[r²SCAN+rVV10] (0001) Nb8HgP4Se8 surface (P-6m2): surface energy = 0.2 J/m2